| Formula | Space group | Theory | ε_elec from r2SCAN |
|---|---|---|---|
| AgAuO2 | P21/c | r²SCAN | 8.25 |